Computed values

| Crystal | Symmetry | Functional | Result |
|---|---|---|---|
| Co1 La1 Si3 | Cmmm | r2SCAN | mean atoms-in-molecules (AIM) basin volume for La 20.2 Å3; mean atoms-in-molecules (AIM) basin volume for Co 14.8 Å3; mean atoms-in-molecules (AIM) basin volume for Si 18.2 Å3 |
| Pd3 Pt3 Zr2 | Pmmm | r2SCAN | mean atoms-in-molecules (AIM) basin volume for Zr 11.9 Å3; mean atoms-in-molecules (AIM) basin volume for Pd 16.2 Å3; mean atoms-in-molecules (AIM) basin volume for Pt 18.8 Å3 |
| Cu1 Fe1 Na2 O4 | P2/m | r2SCAN+U | mean atoms-in-molecules (AIM) basin volume for Na 7.5 Å3; mean atoms-in-molecules (AIM) basin volume for Cu 8.1 Å3; mean atoms-in-molecules (AIM) basin volume for Fe 7.6 Å3; mean atoms-in-molecules (AIM) basin volume for O 13.0 Å3 |
| Br6 Rb1 Y1 Zn1 | P312 | r2SCAN+rVV10 | mean atoms-in-molecules (AIM) basin volume for Rb 29.5 Å3; mean atoms-in-molecules (AIM) basin volume for Y 14.7 Å3; mean atoms-in-molecules (AIM) basin volume for Zn 11.6 Å3; mean atoms-in-molecules (AIM) basin volume for Br 40.4 Å3 |
| Ba4Al3Ge5 | P-6m2 | r2SCAN | mean atoms-in-molecules (AIM) basin volume for Ba 29.4 Å3; mean atoms-in-molecules (AIM) basin volume for Al 17.1 Å3; mean atoms-in-molecules (AIM) basin volume for Ge 34.2 Å3 |
| Bi3 K3 Np1 S8 | R-3m | r2SCAN+rVV10 | mean atoms-in-molecules (AIM) basin volume for K 21.5 Å3; mean atoms-in-molecules (AIM) basin volume for Bi 22.1 Å3; mean atoms-in-molecules (AIM) basin volume for Np 19.1 Å3; mean atoms-in-molecules (AIM) basin volume for S 32.9 Å3 |
| La6 N1 P2 Te3 | C2/m | r2SCAN+rVV10 | mean atoms-in-molecules (AIM) basin volume for La 23.2 Å3; mean atoms-in-molecules (AIM) basin volume for P 31.7 Å3; mean atoms-in-molecules (AIM) basin volume for N 20.0 Å3; mean atoms-in-molecules (AIM) basin volume for Te 40.4 Å3 |
| Al1 V7 | R-3m | r2SCAN | mean atoms-in-molecules (AIM) basin volume for V 13.4 Å3; mean atoms-in-molecules (AIM) basin volume for Al 15.3 Å3 |